{"compound": "chalcopyrite-type CuN2P", "system": "temperature: 300", "method": "DFT (r2SCAN)", "lattice thermal conductivity along c at 300 K by the Boltzmann equation in r2SCAN [W/(m K)]": 17.05}
{"compound": "BeGa2GeN4", "space_group": "Pmn21", "system": "temperature: 300", "method": "DFT (r2SCAN)", "lattice thermal conductivity along c at 300 K by the Boltzmann equation in r2SCAN [W/(m K)]": 70.60}